DFT results

| Crystal | System | Method | Shortest P-Si distance from the solute [angstrom] | Shortest P-W distance from the solute [angstrom] | Bader charge of the P solute [e] | Voronoi cell volume of the P solute [Å3] |
|---|---|---|---|---|---|---|
| P substituting for Si at the (211) twin boundary in C11b WSi2 | most stable site, one solute atom per 0.85 nm² | r2SCAN meta-GGA | 2.30 | 2.48 | -1.04 | 13.8 |